First-principles data

Formula	Case	Theory	Remark	Result
H:Si(100)-2×1 with both atoms of every dimer singly terminated	reaction Si-H* + Zr(NEtMe)4 → Si-Zr(NEtMe)3* + HNEtMe (ligand exchange on a hydrogen-ended surface), 1.18 nm² cell	r2SCAN+rVV10	-	length of the new Zr-Si bond in the product 2.84 Å
parallel bilayer of Bi2Te3 in AbCaB AbCaB stacking	sites lettered from the bottom, anions in capitals	r2SCAN+rVV10	not checked against measurements	valence band maximum relative to the vacuum above (at 0.08 of the way from Γ to K) -5.370 eV; share of the valence band maximum on layer 1 from the bottom 50 %; share of the valence band maximum on layer 2 from the bottom 50 %; conduction band minimum relative to the vacuum above (at Γ) -4.355 eV; share of the conduction band minimum on layer 1 from the bottom 50 %; share of the conduction band minimum on layer 2 from the bottom 50 %